First-principles data

With r2SCAN on HSE06 geometries, we obtain for La on Hf's site next to a vacancy of O in HfO2 (space group Pca21) (charge 0, spin 1/2, on the O site with 3 Hf at a mean 2.10 Å, about C1 symmetry, nucleus: O with 4 Hf at 2.09 to 2.32 Å, 2.2 Å from the atom with the most spin) (remark: the electron may be partly the host's own) a quadrupole coupling eQVzz/h of ¹⁷O of -0.96 MHz and a net spin on the atom (in its Voronoi cell) of 0.084 electrons.